Simulation summary

PBEsol on r²SCAN+rVV10 geometries predicts that an isolated slab with 8 metal-atom layers built from bulk ferroelectric Pca21 ZrO<sub>2</sub> in the (101) orientation (polar axis along c, under +1.5% biaxial strain, clean surfaces) (remark: not checked against measurements; it may have no barrier to the lower form; only metastable) has a vacuum level at the polarization's positive face minus that at its negative face of -1.06 eV.
PBEsol on r²SCAN+rVV10 geometries predicts that an isolated slab with 8 metal-atom layers built from bulk ferroelectric Pca21 HfO<sub>2</sub> in the (101) orientation (polar c axis, 1 O adsorbed as peroxide per 36 Å² cell on each surface) (remark: not checked against measurements; it may have no barrier to the lower form; only metastable) has a vacuum level at the polarization's positive face minus that at its negative face of -2.73 eV.